{"formula": "Ni2Te", "sg": "Cmcm", "case": "+1.5% biaxial strain in the (010) plane", "xc": "rMS-RPBEl", "N(E) within ~0.2 eV of EF [states/eV per atom]": 1.084}